Calculated properties

a-InGaZnO$_{4}$ obtained at a quenching rate of 270 K ps⁻¹, Ga atom (with a share of the trapped electrons; neighbours O at 1.84, 1.91 and 1.95 Å; nearest metal Ga at 2.46 Å; 3.04 Å from the defect) at interstitial H (charge -1; as a hydroxyl; nearest metals Zn at 2.6 Å, In at 2.6 Å, In at 2.7 Å, Ga at 3.0 Å and In at 3.4 Å) by r²SCAN (remark: not checked against measurements; a learned potential made the glass; metals trap two of the electrons, and in HSE06 such forms are almost never as stable as charge +1; without the cell's charged background, about 0.2 eV higher per unit of positive charge; with the core hole its sign may differ) -> initial-state Ga 1s binding-energy shift (relative to its element's mean in the defect-free film) 0.14 eV, initial-state Ga 1s binding-energy shift (relative to the same atom without the defect) 0.14 eV